Simulation summary

orthorhombic ordered Ba$_{0.5}$Sr$_{0.5}$CuSn$_{2}$ (space group Amm2) | r²SCAN | Fermi-level density of states 0.38 per eV per atom
monoclinic Zr$_{2}$TiNi$_{3}$PdAs$_{4}$ (space group Pm) | r²SCAN | Fermi-level density of states 0.15 per eV per atom
tetragonal intermetallic CaPt$_{2}$Zn$_{2}$ (space group I4/mmm) | r²SCAN | Fermi-level density of states 0.30 per eV per atom
orthorhombic intermetallic Sr$_{2}$Cu$_{3}$Ga$_{5}$ (space group Ibam) | r²SCAN | Fermi-level density of states 0.37 per eV per atom
orthorhombic intermetallic AuIn (space group Cmcm) | r²SCAN | Fermi-level density of states 0.29 per eV per atom
tetragonal magnesium platinum gallium boride Mg$_{2}$Pt$_{5}$GaB$_{2}$ (space group P4/mbm) | r²SCAN | Fermi-level density of states 0.33 per eV per atom
tetragonal intermetallic Ba$_{5}$Zn$_{4}$Al (space group P4/mmm) | r²SCAN | Fermi-level density of states 0.69 per eV per atom
rhombohedral YScGeSe (space group R3m) | r²SCAN | Fermi-level density of states 0.14 per eV per atom
monoclinic nickel vanadium sulfide Ni$_{2}$VS$_{3}$ (space group P2$_{1}$/m) | r²SCAN+rVV10 | Fermi-level density of states 0.46 per eV per atom
Sc6RuAl3 (space group P21/m) | r²SCAN | Fermi-level density of states 0.57 per eV per atom
Pd5Te8Se2 (space group Cm) | r²SCAN+rVV10 | Fermi-level density of states 0.43 per eV per atom
monoclinic intermetallic BaLa$_{2}$Ni$_{4}$Ga$_{2}$ (space group C2/m) | r²SCAN | Fermi-level density of states 0.69 per eV per atom
tetragonal intermetallic SrPdPtSn$_{2}$ (space group P4/nmm) | r²SCAN | Fermi-level density of states 0.43 per eV per atom
hexagonal intermetallic La$_{3}$Rh$_{2}$CuIn$_{3}$ (space group P$\bar{6}$2m) | r²SCAN | Fermi-level density of states 0.64 per eV per atom
Hf2NbMn9 (space group R-3m) | r²SCAN | Fermi-level density of states 0.72 per eV per atom
orthorhombic nickel rhodium germanide Ni$_{5}$RhGe$_{2}$ (space group Pbam) | r²SCAN | Fermi-level density of states 0.54 per eV per atom